First-principles data

At the r2SCAN with spin–orbit coupling level, CaFe2Ga2C (P4/mmm) shows a magnetic anisotropy constant of 0.062 MJ/m³ and a magnetic anisotropy energy of 0.017 meV per magnetic atom.
At the r2SCAN with spin–orbit coupling level, Ni2Rh2Zn (C2/m) shows a magnetic anisotropy constant of 0.41 MJ/m³, a magnetic anisotropy energy of 0.040 meV per magnetic atom, a magnetic anisotropy field of 2.2 T, a magnetic hardness parameter of 1.56 and a bound on the energy product of 42 kJ/m³.
At the r2SCAN with spin–orbit coupling level, CoPt5 (C2/m) shows a magnetic anisotropy constant of 4.56 MJ/m³, a magnetic anisotropy energy of 2.5 meV per magnetic atom, a magnetic anisotropy field of 24 T, a magnetic hardness parameter of 5.04 and a bound on the energy product of 45 kJ/m³.
At the r2SCAN with spin–orbit coupling level, ZrCo (Pnma) shows a magnetic anisotropy constant of 0.023 MJ/m³ and a magnetic anisotropy energy of 0.0046 meV per magnetic atom.
According to r2SCAN with spin–orbit coupling, SrRhSbO6 (P312) has a magnetic anisotropy constant of -6.83 MJ/m³ and a magnetic anisotropy energy of -5.5 meV per magnetic atom.
According to r2SCAN with spin–orbit coupling, Ca3Ni8Pt (R-3m) has a magnetic anisotropy constant of 0.80 MJ/m³, a magnetic anisotropy energy of 0.11 meV per magnetic atom, a magnetic anisotropy field of 9.7 T, a magnetic hardness parameter of 4.83 and a bound on the energy product of 9 kJ/m³.
According to r2SCAN with spin–orbit coupling, RbGdF4 (P4/mmm) has a magnetic anisotropy constant of -0.16 MJ/m³ and a magnetic anisotropy energy of -0.10 meV per magnetic atom.
According to r2SCAN with spin–orbit coupling, Y2MgCo2 (Immm) has a magnetic anisotropy constant of 0.11 MJ/m³ and a magnetic anisotropy energy of 0.034 meV per magnetic atom.
According to r2SCAN with spin–orbit coupling, FeNi8Pt2 (C2/m) has a magnetic anisotropy constant of 2.20 MJ/m³, a magnetic anisotropy energy of 0.20 meV per magnetic atom, a magnetic anisotropy field of 6.2 T, a magnetic hardness parameter of 1.87 and a bound on the energy product of 157 kJ/m³.
At the r2SCAN with spin–orbit coupling level, CrPt5Sb (P4/mmm) shows a magnetic anisotropy constant of 13.3 MJ/m³, a magnetic anisotropy energy of 9.8 meV per magnetic atom, a magnetic anisotropy field of 100 T, a magnetic hardness parameter of 12.24 and a bound on the energy product of 22 kJ/m³.
At the r2SCAN with spin–orbit coupling level, MnFeCo2 (P4/mmm) shows a magnetic anisotropy constant of -0.10 MJ/m³ and a magnetic anisotropy energy of -0.0074 meV per magnetic atom.
According to r2SCAN with spin–orbit coupling, Co3Al2Si (P4/mmm) has a magnetic anisotropy constant of -0.044 MJ/m³ and a magnetic anisotropy energy of -0.0061 meV per magnetic atom.
At the r2SCAN with spin–orbit coupling level, Zr2Fe2Co15 (R-3m) shows a magnetic anisotropy constant of 1.68 MJ/m³, a magnetic anisotropy energy of 0.14 meV per magnetic atom, a magnetic anisotropy field of 2.9 T, a magnetic hardness parameter of 0.99 and a bound on the energy product of 431 kJ/m³.